DFT results

compound, symmetry, theory, result
Bi7Sb, #160, DFT (PBEsol), crystal density 9.637 g/cm^3; mean distance to the closest neighbouring atom 3.038 angstrom; unit-cell parameter a 8.993 angstrom; c 11.70 angstrom; mean nearest-neighbour (NN) distance of bismuth for a coordination number of 6 3.258 angstrom; mean nearest-neighbour (NN) distance of antimony for a coordination number of 6 3.258 angstrom
AgNbNi2, #123, r2SCAN meta-GGA, crystal density 9.451 g/cm^3; mean distance to the closest neighbouring atom 2.655 angstrom; unit-cell parameter a 2.788 angstrom; c 7.193 angstrom; average Nb-site bond length (12 nearest neighbors) 2.690 angstrom